Computed values

r2SCAN with HSE06 band edges predicts that S on Zn's site in Zn4P6N12S (I-43m) has a transition level above valence band (+3/+2) of 0.13 eV.

r2SCAN with HSE06 band edges gives interstitial O in Ca2GeO4 (Pnma) a transition level above valence band (+2/+1) of 0.10 eV.

HSE06 predicts that N on O's site next to interstitial H in rhombohedral LaAlO3 (R-3c) has a transition level above valence band (+5/+4) of 0.35 eV, a transition level below conduction band (+5/+4) of 5.12 eV, a transition level above valence band (0/-2) of 5.12 eV and a transition level below conduction band (0/-2) of 0.34 eV.

r2SCAN with HSE06 band edges predicts that Mo on Hf's site in β-HfMo2O8 (C2/c) (remark: further charges may be stable) has a transition level above valence band (+2/+1) of 2.43 eV and a transition level above valence band (+1/0) of 3.03 eV.

DD-RSH-CAM gives a missing N atom (VN) in C7H7NO6Sr (P-1, triclinic) a transition level above valence band (+1/0) of 1.56 eV.

r2SCAN with HSE06 band edges gives Mg vacancy in SrLaMgTaO6 (Pc) a transition level above valence band (+4/+3) of 0.57 eV and a transition level above valence band (+3/+2) of 0.91 eV.

r2SCAN with HSE06 band edges gives a Mn-on-Zn substitution (MnZn) in IGZO (ZnInGaO4) (R3m, rhombohedral) (remark: this method failed its lab check on such levels) a transition level above valence band (+3/+2) of 0.96 eV.

HSE06 gives a Tl self-interstitial (Tl_i) in Tl2HfSe3 (P2_1/m, monoclinic) (remark: further charges may be stable) a transition level above valence band (+1/-1) of 0.82 eV and a transition level below conduction band (+1/-1) of 0.20 eV.